DFT results

hydroxylated m-HfO2(-111) with terminal and bridging OH coverages of 2.3 and 2.3 nm⁻², surface Hf atom (bonded to 6 O, and to N of the adsorbate; 1.5 Å below the adsorbate-free surface's top heavy atom) beside the adsorbed product of the step O-H* + O-Hf(C5H5)(NMe2)2* → (O)2Hf(C5H5)(NMe2)* + HNMe2 (earlier: HfCp(NMe2)3 binds at O-H and loses NMe2 as HNMe2), adsorbed at a surface density of 0.76 × 10¹⁴ per cm² by PBEsol ΔSCF on r2SCAN+rVV10 geometries (remark: its lab check passed, but had no case like this; its calibration, in a metal, may not carry over; the product may have lower forms; less sure for a transition metal in a compound) => EB(Hf 4f7/2) (adsorbate-free surface E_vac = 0, calibrated to one experimental line) 20.91 eV